Calculated properties

formula, theory, copper solution energy E_sol [eV], Cu migration barrier [eV], grain-boundary energy γ_GB [J/m²]
film of TiN 10 nm thick with scandium and oxygen co-segregated at its Σ5(210) grain boundaries, GGA-PBE, 0.601, 0.691, 1.38